crystal  space group  method  result
YMg2Co2  Cmcm  r²SCAN  enthalpy of formation -0.08 eV atom⁻¹
Si2C8PO4(PO4)  P3  r2SCAN+rVV10  net spin moment 0.00 Bohr magnetons per atom